Calculated properties

With LC-ωPBE-D3(BJ)/SMD//B3LYP-D4, we obtain for the aqueous cleavage of the Si-N bond of SiH(NH2)2-NHSiH3 (a cluster model of hydrogen-rich nitride or polysilazane) by F⁻ (3 added explicit waters, c(etchant) = 1 mol/L, along the associative path) (remark: this method missed its lab check) a ΔG(separated reactants → reactant complex) at 25 °C of 29.0 kJ mol⁻¹, a ΔG‡(TS1) vs. separated reactants (Si–F formation, 25 °C) of 56.5 kJ mol⁻¹, a G(first intermediate, adduct) − G(separated reactants) at 25 °C of 42.8 kJ mol⁻¹, a relative Gibbs energy of TS2 (hydrogen transfer, 25 °C, separated reactants as zero) of 67.0 kJ mol⁻¹, a Gibbs free energy of the second intermediate (adduct) relative to the separated reactants at 25 °C of 67.6 kJ mol⁻¹ and a TS3 free energy vs. free reactants (Si-N bond rupture, 25 °C) of 78.0 kJ mol⁻¹.